Computed values

A surface N atom (bonded to 2 Si, and to Hf of the adsorbate; 1.5 Å below the adsorbate-free surface's top heavy atom) beside the adsorbed product of the step Hf-N-H* + Si2Cl6 → Hf-N-Si(SiCl3)Cl2* + HCl (earlier: HfCl4 binds at N-H and loses Cl as HCl, then NH3 replaces the grafted group's Cl with NH2, releasing HCl (three times); SiCl3 = trichlorosilyl) on (0001)-oriented β-Si<sub>3</sub>N<sub>4</sub> with surface concentrations of 6.0 × 10¹⁴ NH<sub>2</sub>/cm² and 6.0 × 10¹⁴ NH/cm² (surface coverage 0.67 nm⁻²) was studied in HSE06 ΔSCF on r2SCAN+rVV10 geometries (remark: its lab check passed, but had no case like this; the product may have lower forms), where its BE(N 1s) relative to E<sub>vac</sub> of the surface prior to adsorption (single-line experimental calibration) equals 399.74 eV and its binding energy offset of the nitrogen 1s photoemission peak from the substrate's own peak equals -0.69 eV.